Calculated properties

Crystal, Symmetry, Theory, Energy of formation [eV per atom], experiment
CsLu7S11, #64, HSE06, -2.21, -
AlB2-type HoB2, -, "MACE-MPA-0 (a learned potential that was trained on PBE), at its own relaxed structure and not DFT's", -0.61, -
NbAu2, #191, rVV10, -0.11, -
3R-ZrCl2, -, LDA, -2.00, ZrCl2 (phase not stated): formation enthalpy -502 kJ/mol (298.15 K)
Th3N4, #166, HSEsol, -1.78, formation enthalpy -1298 kJ/mol (298 K)
A15 Cr3Ir, -, "r2SCAN, corrected for spin-orbit coupling", -0.04, -
chalcopyrite CdGeAs2, I-42d, PBEsol, -0.06, "formation enthalpy -64.8 kJ/mol, or -0.168 eV/atom"
B2 RuAl, #221, r2SCAN, -0.72, "formation enthalpy -120 kJ/mol, or -0.64 eV/atom"